Calculated properties

Formula & System & Method & Remark & Result \\
\hline
originally bare a-InGaZnO$_4$ slab with 7.7 S atoms/nm² substituted on O sites & reaction O(surface) + H2S(g) → S(surface) + H2O(g), 1.16 nm² surface cell & RPBE//r2SCAN+rVV10 & not checked against measurements; a rebuilt layer, which a real surface needn't reach; one patch of a glass that a learned potential made; the slab may be too thin & mean reaction energy (from zero up to this coverage) -0.96 eV; mean reaction energy (from 6.0 per nm² up to this coverage) -0.89 eV \\
O-covered Ag(100) at a coverage of 24.1 O atoms/nm², starting from the clean surface & reaction O(g) → O(surface), 1.33 nm² surface cell & rev-vdW-DF2//r2SCAN+rVV10 & r2SCAN+rVV10 missed its lab check; a rebuilt layer, which a real surface needn't reach; the slab may be too thin & mean reaction energy (from zero up to this coverage) -3.48 eV \\